{"formula": "monoclinic HfO2(010) sandwiched between TiN(001) electrodes", "case": "N atom (bonded to 5 Ti at 2.01 to 2.11 Å; 2.2 Å from the defect's centre; 2.0 Å into the electrode from the electrode's outer plane) at a Ti vacancy (4.2 Å into the electrode from the electrode's outer plane) in a stack", "xc": "r2SCAN meta-GGA", "remark": "one small model of the interface; the stack has a lower, rebuilt form", "ground-state net Bader charge on the nitrogen atom [e]": -1.70}
{"formula": "bare W(110)", "case": "N atom (bonded to 2 H and C, and to W of the surface) of intact adsorbed BuNH2, coverage 0.88 per nm²", "xc": "r2SCAN on r2SCAN+rVV10 geometries", "net Bader charge of the nitrogen atom in the ground state [e]": -1.25, "final-state partial charge on N from Bader analysis, including the charge of the core hole [e]": -1.34, "Bader electron gain ΔN of the adsorbate in response to core ionization (overestimates the transferred charge)": 0.45}
{"formula": "clean Ru(0001) surface", "case": "N atom (bonded to 2 C and Zr, and to Ru of the surface; one of 2 alike) of intact adsorbed ZrCp(NMe2)3, surface coverage 0.99 nm⁻²", "xc": "r2SCAN on r2SCAN+rVV10 geometries", "remark": "partly dissociated, with a bond stretched by over 18%", "net Bader charge of the nitrogen atom in the ground state [e]": -1.23, "final-state partial charge on N from Bader analysis, including the charge of the core hole [e]": -1.20, "Bader electron gain ΔN of the adsorbate in response to core ionization (overestimates the transferred charge)": 0.70}
{"formula": "clean Mo(110) surface", "case": "N atom (bonded to 2 C and Hf; one of 2 alike) of intact adsorbed HfCp(NMe2)3, surface coverage 0.89 nm⁻²", "xc": "r2SCAN on r2SCAN+rVV10 geometries", "remark": "partly dissociated, with a bond stretched by over 18%", "net Bader charge of the nitrogen atom in the ground state [e]": -1.29, "final-state partial charge on N from Bader analysis, including the charge of the core hole [e]": -1.19, "Bader electron gain ΔN of the adsorbate in response to core ionization (overestimates the transferred charge)": 0.74}